RPBE predicts that the La vacancy on Al/La-terminated C15 Al2La(111) (surface atoms displaced to the lowest-energy structure found in the as-cut cell) (remark: the same calculation in r2SCAN missed its lab check on pure metals' adatoms; a lower form of the defect may exist) has a migration energy of 1.35 eV and an Arrhenius activation energy for diffusion (formation + migration), stoichiometric material at 300 °C of 2.95 eV.